DFT results

Crystal & Case & Functional & Remark & +1/0 trap level above the GaN valence band edge [eV] \\
\hline
Ga vacancy near the interface of Al2O3 on GaN(0001) & 0.8 Å into GaN from interface 1, Ga-face GaN (0001) / Al2O3, mixed 3 N, 1 O coordination & TASK & one site in one model; a metastable level in HSE06; the defect moves or rebonds away from this site; includes a wider rearrangement of the stack; not converged with the cell's size; a broken-symmetry spin state; the same calculation in HSE06 missed its lab check & 1.49 \\